lanthanum yttriate (P3m1), +2% uniaxial strain along [0001] / MACE-MPA-0 (machine-learned potential) / strain energy per atom: 1.859 meV per atom / uniaxial stress (tension positive): 1.993 GPa